| formula | symmetry | case | functional | remark | result |
|---|---|---|---|---|---|
| RuCo2NiAl4 | P4/mmm | +2.4% biaxial strain in the (100) plane, other dimensions held | HSE06 | - | D(E) averaged from about 0.2 eV below to about 0.2 eV above EF 0.225 states/eV per atom; spin polarization ratio near the Fermi energy 10.08 %; largest atomic spin magnetic moment 1.361 μ_B |
| Ir3Te2 | R32 | - | PBEsol | - | D(E) averaged from about 0.2 eV below to about 0.2 eV above EF 0.761 states/eV per atom |
| VCrP | P-62m | - | r2SCAN | - | D(E) averaged from about 0.2 eV below to about 0.2 eV above EF 0.845 states/eV per atom |
| Ba3GeAlSn2 | Imm2 | - | WC | - | D(E) averaged from about 0.2 eV below to about 0.2 eV above EF 0.519 states/eV per atom |
| LaLi5 | F-43m | - | r2SCAN | doubtful: the average over energy may be far from the value at the Fermi level itself, and can even change the other way | D(E) averaged from about 0.2 eV below to about 0.2 eV above EF 0.577 states/eV per atom |
| Ta3Ni4 | I4/mmm | +0.8% biaxial strain in the (110) plane | r2SCAN | - | D(E) averaged from about 0.2 eV below to about 0.2 eV above EF 0.463 states/eV per atom; strain-induced change in total energy 2.346 meV atom⁻¹; average in-plane stress (σxx + σyy)/2 (tensile > 0) 3.350 GPa |
| NiRu3Co2 | Amm2 | +3% biaxial strain in the (100) plane | r2SCAN | - | D(E) averaged from about 0.2 eV below to about 0.2 eV above EF 1.094 states/eV per atom; spin polarization ratio near the Fermi energy -6.99 %; largest atomic spin magnetic moment 1.895 μ_B; strain-induced change in total energy 29.21 meV atom⁻¹; average in-plane stress (σxx + σyy)/2 (tensile > 0) 11.69 GPa |
| LaCu2As2 | P-3m1 | - | r2SCAN | - | D(E) averaged from about 0.2 eV below to about 0.2 eV above EF 0.570 states/eV per atom |